Calculated properties

(001) Al<sub>4</sub>SiO<sub>8</sub> surface [C2/m], slab thickness = 7.4 Å by PBEsol -> E<sub>surf</sub> 1.7 J m⁻²
Pb8AuLiRh2 [P422, #89] by PBE -> DOS within ~0.4 eV of E<sub>F</sub> 0.499 states/eV per atom
Li<sub>5</sub>SbO<sub>5</sub> [C2/m], neutral interstitial H (H<sub>i</sub>), 44-atom host supercell, chemical potentials taken from the elemental phases by PBE+D3 (remark: doubtful: it includes the strain energy of another functional's geometry) -> formation enthalpy 1.4 eV
TiO2 [P63/mmc] by HSE06 -> calculated bandgap energy 4.9 eV; vs measured: TiO2 (phase not stated): band gap = 3.05 eV (above 800 K)